First-principles data

DFT-LDA gives cubic InCu4Pd [F-43m] a DOS near EF (about ±0.2 eV) of 0.319 states/eV per atom.

SOGGA gives tetragonal PtCoTi4 [P4/mmm] a DOS near EF (about ±0.2 eV) of 0.692 states/eV per atom, a DOS spin polarization near EF of -2.00 % and a largest local magnetic moment (spin contribution) of 0.527 μB.

DFT (PBEsol) predicts that cubic Ni6Sc2B [Fm-3m] (uniaxial [110] strain of +0.8%) has a DOS near EF (about ±0.2 eV) of 0.671 states/eV per atom, an energy relative to the unstrained structure of -0.382 meV atom⁻¹ and a σ (uniaxial, tension positive) of -0.425 GPa.

hybrid DFT (HSE06) predicts that trigonal BiPbAu [P3m1] has a DOS near EF (about ±0.2 eV) of 0.388 states/eV per atom and a ⟨vF⟩ of 11.11 10⁵ m/s.